DFT results

Crystal & Space group & Functional & Formation enthalpy [eV/atom] \\
\hline
RbAuI3 & C2/m, monoclinic & r²SCAN & -0.79 \\